Zn2TiO4 (P4122) was studied in DFT-r2SCAN, where its ΔH_f equals -2.36 eV/atom. When Zn2TiO4 (P4122) is measured, the formation enthalpy is -1649.8 kJ/mol, or -2.4427 eV/atom (tetragonal, 298 K). The (210) surface plane of cubic P₇SSn₈ (Fm3̄m) was studied in DFT-r2SCAN, where its surface energy equals 0.52 J m-2.